| Crystal | Symmetry | System | Functional | Isotropic ¹⁷O hyperfine coupling a [MHz] | Axial ¹⁷O hyperfine coupling b (A∥ = a + 2b) [MHz] | Quadrupole coupling eQVzz/h of ¹⁷O [MHz] | Field-gradient asymmetry η | Net spin on the atom (in its Voronoi cell) [electrons] | Net s spin on the atom (in its PAW sphere) [electrons] |
|---|---|---|---|---|---|---|---|---|---|
| monoclinic HfO$_{2}$ | P2$_{1}$/c, #14 | hafnium-site chromium, charge -2, spin 2, about C1 symmetry, nucleus: O with 3 Hf at 2.05 to 2.17 Å, 2.76 Å from the atom with the most spin | HSE06 hybrid DFT | -3.93 | -0.92 | 0.92 | 0.19 | 0.024 | 0.002 |
| alpha-quartz SiO2 | P3221 | interstitial Au, charge +2, spin 1/2, about C2 symmetry, nucleus: O with 2 Si at 1.70 Å and 1 Au at 2.04 Å, 2.04 Å from the atom with the most spin, mean of 2 alike | HSE06 hybrid DFT | -29.8 | -13.2 | 6.96 | 0.03 | 0.074 | 0.004 |